Calculated properties

Fe2RhIr9 (space group P4/mmm) by r2SCAN => average QTAIM charge of Fe 0.91 e, average QTAIM charge of Rh 0.19 e, average QTAIM charge of Ir -0.22 e